Simulation summary

compound, space group, method, result
Al2EuCl8, No. 13, r2SCAN+rVV10 shifted to the HSE06 gap, direct optical absorption onset E_onset at 1 μm⁻¹ 4.27 eV; calculated E_onset − Eg 0.28 eV; direct optical absorption onset E_onset at 10 μm⁻¹ 8.94 eV; 589 nm absorption coefficient due to k-conserving transitions 0.00 per μm; ideal solar cell efficiency for a 0.5 μm thick absorber with direct absorption only 0.0 %
Ca2Sn3O8, C2/m, DFT-r2SCAN, mean Bader charge on calcium atoms 1.64 e; mean Bader charge on tin atoms 2.52 e; mean Bader charge on oxygen atoms -1.35 e